Calculated properties

| Crystal | Space group | System | Theory | Result |
|---|---|---|---|---|
| cubic Au (gold) | Fm-3m | (001) surface plane, 12.4 Å film | revPBE+D3(BJ) | D(E) averaged from about 0.2 eV below to about 0.2 eV above E_F 0.273 states/eV per atom |
| Ti3MoN2 | Imm2 | - | r2SCAN meta-GGA | D(E) averaged from about 0.2 eV below to about 0.2 eV above E_F 0.667 states/eV per atom |
| CoNiAlAs | Pmc21 | (010) surface, 11.4 Å film | DFT-LDA | D(E) averaged from about 0.2 eV below to about 0.2 eV above E_F 0.460 states/eV per atom |
| MnGa | - | (110)-oriented film, about 9 Å thick ({100} on the underlying cubic axes) | DFT (PBEsol) | D(E) averaged from about 0.2 eV below to about 0.2 eV above E_F 0.658 states/eV per atom; spin polarization around the Fermi energy -2.24 %; maximum atom-resolved spin moment 2.652 μB |